DFT results

Crystal	Method	Remark	Si–Cl bond length in the adsorbate [Å]
SiClCH2CHCH2 adsorbed on Co/Si-terminated CoSi(100)	rev-vdW-DF2	-	2.25
SiCl2OCH(CH3)2 on Si/Ti-terminated Ti5Si3(0001)	rev-vdW-DF2	the program warned about an electronic state	2.14